{"compound": "Si(111) with every top Si atom bearing a single H", "system": "etch step (*Si)3SiH + HF(g) + H2O(g) → (*Si)2SiHF + *SiH + H2O(g) (HF breaking the Si-Si back bond, with H2O as the proton's relay), 1.15 nm² cell", "method": "transition-state theory on ωB97M-V//r2SCAN+rVV10 with a CCSD(T) cluster correction", "remark": "r2SCAN+rVV10 missed its lab check on barriers", "log10 of the first-order rate constant in s⁻¹ for reaction of the adsorbed reactant at 25 °C": -29.3, "log10 of the first-order rate constant in s⁻¹ for reaction of the adsorbed reactant at 250 °C": -12.1, "log10 of the first-order rate constant in s⁻¹ for reaction of the adsorbed reactant at 600 °C": -3.0}
{"compound": "amorphous SiO2 surface with an OH density of 4.1 nm⁻²", "system": "etch step (*O)3Si(OH) + HF(g) + H2O(g) → (*O)3SiF + H2O(g) + H2O(g) (HF replacing OH, with H2O as the proton's relay), at a site where one Si atom starts bonded to O at 1.60, O at 1.63, O at 1.64, O at 1.64 Å, 1.45 nm² cell", "method": "transition-state theory on ωB97M-V//r2SCAN+rVV10 with a CCSD(T) cluster correction", "remark": "r2SCAN+rVV10 missed its lab check on barriers; one patch of a glass that a learned potential made; one site of one small amorphous model; the products lie above the transition state; the surface is metastable, as it has a lower form", "log10 of the first-order rate constant in s⁻¹ for reaction of the adsorbed reactant at 25 °C": -2.4, "log10 of the first-order rate constant in s⁻¹ for reaction of the adsorbed reactant at 250 °C": 3.8, "log10 of the first-order rate constant in s⁻¹ for reaction of the adsorbed reactant at 600 °C": 7.2}